compound & system & theory & remark & result \\
\hline
the reaction O3* → O2* + O* on Ru(10-15) precovered with 1.2 dmpd per nm² & 1.69 nm² cell, dmpd: 2,4-dimethylpentadienyl & harmonic transition-state theory on optB88-vdW//rev-vdW-DF2 & the same calculation in rev-vdW-DF2 missed its lab check on clean surfaces' barriers; no saddle was found on the path & common logarithm of the reaction probability per surface collision from the gas phase at 300 °C, layer blocking not included 0.0 \\
scission of Ti(C6H6)2* into Ti(C6H6)* and C6H6* on Si-terminated TiSi2 (111) in the C54 structure, precovered with 8.8 Cl atoms per nm² & A = 1.82 nm² & harmonic transition-state theory on r2SCAN+rVV10//rev-vdW-DF2 & the same calculation in rev-vdW-DF2 missed its lab check on clean surfaces' barriers; the layer has a lower arrangement that the search missed; the barrier may be far too high, as the path may not begin at the reactant's lowest pose; the surface itself rearranges; the layer rearranges into a higher form than its reference, and a lower one may exist; may include a further rebuilding of the surface; any barrier to entering the layer is left out; DFT didn't follow the whole path; may be too fast, as any rise to the separated fragments isn't counted & common logarithm of the reaction probability per surface collision from the gas phase at 300 °C, layer blocking not included 0.0 \\
Si3H8* → SiH3SiHSiH3* + H* on Ru/Si-terminated CsCl-type RuSi(110) with 12.3 O/nm² preadsorbed & A = 0.97 nm² & harmonic transition-state theory on RPBE//rev-vdW-DF2 & the layer has a lower arrangement that the search missed; the barrier may be too high, as the path starts above the reactants' lowest state; the surface itself rearranges; counts from the reactant's rearranged layer; the top may be too high, as its layer is in a higher form than the reactant's; the search may have missed a lower arrangement of the layer; may include a further rebuilding of the surface; a lower path, on which other bonds change too, may exist; any barrier to entering the layer is left out & common logarithm of the reaction probability per surface collision from the gas phase at 300 °C, layer blocking not included -17.7 \\
N2H4* → NH2NH* + H* on Rh(111) already carrying 9.9 × 10¹⁴ CO/cm² & A = 1.01 nm² & harmonic transition-state theory on rev-vdW-DF2 & this method missed its lab check on clean surfaces' barriers; any barrier to entering the layer is left out & common logarithm of the reaction probability per surface collision from the gas phase at 300 °C, layer blocking not included 0.0 \\
HCOOH* → CHOH* + O* on Mo(110) already carrying 3.6 × 10¹⁴ PF3/cm² & A = 1.12 nm² & harmonic transition-state theory on rev-vdW-DF2 & this method missed its lab check on clean surfaces' barriers; any barrier to entering the layer is left out & common logarithm of the reaction probability per surface collision from the gas phase at 300 °C, layer blocking not included 0.0 \\
reaction Ir(acac)(CO)2* → Ir(acac)(CO)* + CO* on Ir(211) precovered with 7.7 NH per nm² & 1.82 nm² cell, acac: acetylacetonate & harmonic transition-state theory on r2SCAN+rVV10//rev-vdW-DF2 & the same calculation in rev-vdW-DF2 missed its lab check on clean surfaces' barriers; the barrier may be far too high, as the path may not begin at the reactant's lowest pose; the surface itself rearranges; the layer rearranges into a higher form than its reference, and a lower one may exist; may be too fast, as any rise to the separated fragments isn't counted & common logarithm of the reaction probability per surface collision from the gas phase at 300 °C, layer blocking not included 0.0 \\
reaction SiH2I2* → SiH2I* + I* on Si-terminated IrSi(011) (axes b < a < c) precovered with 4.4 PF3 per nm² & A = 1.57 nm² & harmonic transition-state theory on RPBE//rev-vdW-DF2 & - & common logarithm of the reaction probability per surface collision from the gas phase at 300 °C, layer blocking not included -30.3 \\
reaction AlH3(N(CH3)3)* → AlH3* + N(CH3)3* on Al-terminated Al3Ta(110) precovered with 5.7 I per nm² & A = 1.4 nm² & harmonic transition-state theory on r2SCAN+rVV10//rev-vdW-DF2 & the same calculation in rev-vdW-DF2 missed its lab check on clean surfaces' barriers; the surface itself rearranges; the layer rearranges into a higher form than its reference, and a lower one may exist; only an estimate, as no saddle converged; may be too fast, as any rise to the separated fragments isn't counted & common logarithm of the reaction probability per surface collision from the gas phase at 300 °C, layer blocking not included -0.6 \\
reaction Rh(CH2CHCH2)(CO)2* → Rh(CO)2* + CH2CHCH2* on Si-terminated MnP-type RhSi(011) (axes b < a < c) precovered with 12.6 H per nm² & A = 1.58 nm² & harmonic transition-state theory on r2SCAN+rVV10//rev-vdW-DF2 & the same calculation in rev-vdW-DF2 missed its lab check on clean surfaces' barriers; the surface itself rearranges; the layer rearranges into a higher form than its reference, and a lower one may exist; only an estimate, as no saddle converged; may be too fast, as any rise to the separated fragments isn't counted & common logarithm of the reaction probability per surface collision from the gas phase at 300 °C, layer blocking not included 0.0 \\
reaction Al(CH3)2Cl* → Al(CH3)2* + Cl* on Al-terminated θ-CuAl2(001) precovered with 3.8 (Cp) per nm² & A = 1.83 nm² & harmonic transition-state theory on r2SCAN+rVV10//rev-vdW-DF2 & the same calculation in rev-vdW-DF2 missed its lab check on clean surfaces' barriers; the barrier may be far too high, as the path may not begin at the reactant's lowest pose; the surface itself rearranges; the layer rearranges into a higher form than its reference, and a lower one may exist; the search may have missed a lower arrangement of the layer; any barrier to entering the layer is left out; only an estimate, as no saddle converged; may be too fast, as any rise to the separated fragments isn't counted & common logarithm of the reaction probability per surface collision from the gas phase at 300 °C, layer blocking not included -9.0 \\
reaction Co(iPr-amd)2* → Co(CH3CH(CH3)NC(CH3)NC(CH3)CH3)(iPr-amd)* + H* on Co/Si-terminated CoSi(100) precovered with 14.1 Si per nm² & 1.56 nm² cell, iPr-amd: N,N'-diisopropylacetamidinate & harmonic transition-state theory on RPBE//rev-vdW-DF2 & the surface itself rearranges; DFT didn't follow the whole path; may be too fast, as any rise to the separated fragments isn't counted; may be bound too weakly, as this method favours another spin & log10 of the reactive sticking probability at 300 °C -31.5 \\
*Al(CH3)3 → *Al(CH3)2 + *CH3 on RhAl(110) (Al/Rh-terminated, Rh precoverage 15.8 nm⁻²) & A = 1.01 nm² & harmonic transition-state theory on rev-vdW-DF2 & this method missed its lab check on clean surfaces' barriers; only an estimate, as no saddle converged; further bonds break past the saddle & log10 of the reactive sticking probability at 300 °C 0.0 \\
the reaction Al(CH3)2(Cp)* → Al(CH3)(Cp)* + CH3* on Al/Ru-terminated RuAl(110) & - & harmonic transition-state theory on r2SCAN+rVV10//rev-vdW-DF2 & the same calculation in rev-vdW-DF2 missed its lab check on barriers; no saddle was found on the path; the slab's lower magnetic state isn't used & log10 of the reactive sticking probability at 300 °C 0.0 \\
reaction Mo((CH3)3CN)2(N(CH3)2)2* → Mo(CH3C(CH2)(CH3)N)((CH3)3CN)(N(CH3)2)2* + H* on Si-terminated tetragonal MoSi2(112) precovered with 3.6 I per nm² & A = 1.65 nm² & harmonic transition-state theory on r2SCAN+rVV10//rev-vdW-DF2 & the same calculation in rev-vdW-DF2 missed its lab check on clean surfaces' barriers; the barrier may be too high, as the path starts above the reactants' lowest state; any barrier to entering the layer is left out; may be too fast, as any rise to the separated fragments isn't counted & common logarithm of the reaction probability per surface collision from the gas phase at 300 °C, layer blocking not included -2.0 \\
reaction Ni(dmap)2* → Ni(CH3N(CH3)CH2C(CH3)O)(dmap)* + H* on Al-terminated NiAl(100) & dmap: 1-dimethylamino-2-propoxide & harmonic transition-state theory on r2SCAN+rVV10//rev-vdW-DF2 & the same calculation in rev-vdW-DF2 missed its lab check on barriers; the barrier may be too low, as DFT didn't follow the whole path & log10 of the reactive sticking probability at 300 °C 0.0 \\
elementary step Si3H8* → SiH3SiHSiH3* + H* on NbSi2(10-12) (Si termination) with CH3 pre-adsorbed at 7.8 per nm² & A = 1.53 nm² & harmonic transition-state theory on r2SCAN+rVV10//rev-vdW-DF2 & the same calculation in rev-vdW-DF2 missed its lab check on clean surfaces' barriers; the barrier may be too high, as the path starts above the reactants' lowest state; the surface itself rearranges; the layer rearranges into a higher form than its reference, and a lower one may exist; may include a further rebuilding of the surface & common logarithm of the reaction probability per surface collision from the gas phase at 300 °C, layer blocking not included -16.1 \\
the reaction Ni(CH2CHCH2)(Cp)* → Ni(CH2CHCH)(Cp)* + H* on Si-terminated NiSi2(111) precovered with 5.2 CH3 per nm² & 1.15 nm² cell & harmonic transition-state theory on RPBE//rev-vdW-DF2 & may be too fast, as any rise to the separated fragments isn't counted & common logarithm of the reaction probability per surface collision from the gas phase at 300 °C, layer blocking not included -26.3 \\
reaction Ni(CH2CHCH2)(Cp)* → Ni(CH2CHCH2)* + (Cp)* on Ni-terminated δ-Ni2Si(100) (axes b < a < c) precovered with 7.6 H per nm² & A = 1.05 nm² & harmonic transition-state theory on optB88-vdW//rev-vdW-DF2 & the same calculation in rev-vdW-DF2 missed its lab check on clean surfaces' barriers; the layer rearranges into a higher form than its reference, and a lower one may exist; may be too fast, as any rise to the separated fragments isn't counted & common logarithm of the reaction probability per surface collision from the gas phase at 300 °C, layer blocking not included 0.0 \\
the reaction Ta(CH3)3Cl2* → Ta(CH2)(CH3)2Cl2* + H* on Si-terminated TaSi2(10-12) precovered with 13.8 H per nm² & 1.53 nm² cell & harmonic transition-state theory on RPBE//rev-vdW-DF2 & the surface itself rearranges; may be too fast, as any rise to the separated fragments isn't counted & common logarithm of the reaction probability per surface collision from the gas phase at 300 °C, layer blocking not included -28.5 \\
SiH2I2* → SiHI2* + H* step on Si-terminated CoSi2(111) at an acetylacetonate (acac) precoverage of 3.4 nm⁻² & 1.49 nm² cell, acac: acetylacetonate & harmonic transition-state theory on optB88-vdW//rev-vdW-DF2 & the same calculation in rev-vdW-DF2 missed its lab check on clean surfaces' barriers; the layer has a lower arrangement that the search missed; the surface itself rearranges; counts from the reactant's rearranged layer; the top may be too high, as its layer is in a higher form than the reactant's & common logarithm of the reaction probability per surface collision from the gas phase at 300 °C, layer blocking not included -7.5 \\
SiH3CH3* → SiH2CH3* + H* on Ni/Si-terminated NiSi(111) with 1.9 (Cp) per nm² already adsorbed & A = 1.54 nm² & harmonic transition-state theory on optB88-vdW//rev-vdW-DF2 & the same calculation in rev-vdW-DF2 missed its lab check on clean surfaces' barriers; any barrier to entering the layer is left out & common logarithm of the reaction probability per surface collision from the gas phase at 300 °C, layer blocking not included -2.2 \\